Relaxed structures from a DFT study of Sr on Ge's site in GeSi3 (P-4m2)

They can include metastable forms and reference structures, such as a clean host or a free molecule. Learned potentials proposed many of the starting structures, and made any amorphous part.

A periodic cell (Ge11Si36Sr, charge -1, atomic moments summing to 0.4 μB), relaxed in r2SCAN with forces of up to 0.12 eV/Å left:
48
Lattice="-3.8855 -7.7711 -5.4926 3.8855 -7.7711 5.4926 -7.7711 3.8855 5.4926" pbc="T T T"
Si -1.937 -5.769 -2.739
Si -5.751 -5.737 -2.719
Si -1.877 -11.652 -1.37
Si -5.782 -7.682 -1.392
Si -1.894 -7.702 -1.401
Si -5.855 -3.828 -1.364
Si -1.946 -3.847 -1.401
Sr -0.764 -0.626 -0.158
Ge 0.03 -11.794 0.04
Ge -3.839 -11.63 0.011
Ge -7.73 -7.741 0
Ge -3.827 -7.732 0.005
Ge -3.879 -3.857 0.016
Ge -7.817 -3.826 0.001
Si 0.008 -9.786 1.345
Si 0.036 -13.736 1.425
Si -3.84 -9.679 1.401
Si 0.054 -5.853 1.407
Si -7.726 -5.784 1.378
Si -3.841 -5.802 1.418
Si -7.771 -1.896 1.416
Si -3.862 -1.925 1.421
Si 0.065 -2.636 1.929
Si -5.763 -9.703 2.747
Si -1.897 -9.697 2.752
Si -9.584 -5.805 2.828
Si -5.799 -5.811 2.753
Si -1.891 -5.788 2.764
Si -5.814 -1.895 2.756
Si -1.963 -1.906 2.841
Si 0.931 -7.722 3.309
Si -5.764 0.077 4.049
Si -5.892 -11.599 4.101
Si -5.831 -7.767 4.089
Si -1.933 -7.743 4.084
Si -5.796 -3.856 4.074
Si -1.933 -3.871 4.138
Ge -7.736 -0.033 5.42
Ge -3.889 -7.745 5.48
Ge -0.031 -7.739 5.535
Ge -7.723 -3.911 5.487
Ge -3.879 -3.875 5.53
Si -3.843 -5.826 6.906
Si 0.069 -5.792 6.918
Si -3.823 -1.909 6.893
Si -5.841 -5.871 8.152
Si -1.868 -5.733 8.23
Si -5.766 -1.84 8.195
